{"compound": "Sc3PTe2", "space_group": "C2/m", "method": "DFT (r2SCAN)", "volume-normalised absorption cross-section of a small spherical particle in water over 400–700 nm [μm²/μm³]": 12, "volume-normalised absorption cross-section of a small spherical particle in water over 700–1350 nm [μm²/μm³]": 10}
{"compound": "Sr5Cr3O12Cl", "space_group": "P6_3", "method": "r²SCAN+U", "mean Bader effective charge QB of Sr [e]": 1.66, "mean Bader effective charge QB of Cr [e]": 2.07, "mean Bader effective charge QB of Cl [e]": -0.83, "mean Bader effective charge QB of O [e]": -1.14}
{"compound": "MnAgAl2", "space_group": "P4/mmm", "method": "DFT (r2SCAN)", "magnetization M [Bohr magnetons per atom]": 0.0}
{"compound": "Sr3PtAl3Ge2", "space_group": "P-62m", "method": "DFT (r2SCAN)", "interband imaginary permittivity ε″ at 0.5 eV": 11, "interband imaginary permittivity ε″ at 0.75 eV": 14, "interband imaginary permittivity ε″ at 1 eV": 18, "interband imaginary permittivity ε″ at 1.25 eV": 24, "interband imaginary permittivity ε″ at 1.5 eV": 28, "interband imaginary permittivity ε″ at 2 eV": 23}
{"compound": "Ni5Pd4", "space_group": "I4/mmm", "method": "DFT (r2SCAN)", "Fermi-level density of states [per eV per atom]": 1.12}
{"compound": "CsMn2P2", "space_group": "I4/mmm", "method": "DFT (r2SCAN)", "CIE L*": 61, "CIELAB a*": 11, "yellowness (b*)": 5, "chroma in the CIE L*a*b* colour space": 12}
{"compound": "FrCm(SO4)2", "space_group": "P-3", "method": "DFT (r2SCAN)", "E_f [eV per atom]": -2.2}
{"compound": "BaSrZnO3", "space_group": "Cmcm", "method": "hybrid DFT (HSE06)", "calculated smallest valence-to-conduction band separation at the same k-point [eV]": 3.81, "calculated band gap including spin-orbit coupling [eV]": 3.81}